Computed values

- Cu2ZnGeTe4 [I-4]: r²SCAN+rVV10 mean Bader charge on copper atoms 0.21 e, mean Bader charge on zinc atoms 0.55 e, mean Bader charge on germanium atoms 0.43 e, mean Bader charge on tellurium atoms -0.35 e
- SrCaZnIn [F-43m]: r²SCAN imaginary part of the interband dielectric function at 3 eV 5.3, imaginary part of the interband dielectric function at 5 eV 5.4